First-principles data

methylated amorphous SiO2 (a model of SiOCH), with 2.8 Si-CH3 and 1.4 OH per nm², MoO2Cl2 adsorbed on a full inhibitor layer of acetic acid (bound by AcOH + OH* → C2H3O2* + H2O; 0.7 per nm²), 1.45 nm² cell | optB88-vdW//r2SCAN+rVV10 (remark: not checked against measurements; one patch of a glass that a learned potential made; the slab may have a lower form) | molecular E<sub>ads</sub>, negative for exothermic adsorption -0.62 eV